Formula, Symmetry, Case, Theory, Calculated band gap [eV]
AuAlTe₂, "I4̄2d, #122", -, HSE06, 1.2
ordered Ga₀.₅Al₀.₅BN₂, "R3m, #160", +2% (0001) biaxial strain, r2SCAN50, 7.1